Hf3Au2CuAl3(10-10) surface [No. 189], 5.8 Å slab by HISS -> density of states within about 0.2 eV of the Fermi level 0.648 states/eV per atom
Y5Bi4S [I4/m], (001) surface, 6.1 Å film by PBEsol (remark: doubtful) -> density of states within about 0.2 eV of the Fermi level 0.333 states/eV per atom
LaNi2SnP [No. 129] by vdW-DF-cx -> density of states within about 0.2 eV of the Fermi level 0.622 states/eV per atom
Mg3Ru2PtSn3(10-10) surface [No. 189], 19.4 Å slab by r2SCAN+SOC (remark: doubtful) -> density of states within about 0.2 eV of the Fermi level 0.451 states/eV per atom
YPo(001) surface [No. 225], 9.4 Å slab by HISS -> density of states within about 0.2 eV of the Fermi level 0.429 states/eV per atom
dizirconium silicide (Zr2Si) [No. 139], (100)-oriented surface, 7.7 Å slab by PBEsol -> density of states within about 0.2 eV of the Fermi level 1.149 states/eV per atom
U2Pt2In(100) surface [No. 127], 3.8 Å slab by r2SCAN (remark: not the ground state) -> density of states within about 0.2 eV of the Fermi level 1.158 states/eV per atom, spin polarisation near the Fermi level 27.11 %, largest spin moment on one atom 2.723 μB
HfZrN2(010) surface [No. 12], 6.3 Å slab by WC -> density of states within about 0.2 eV of the Fermi level 0.601 states/eV per atom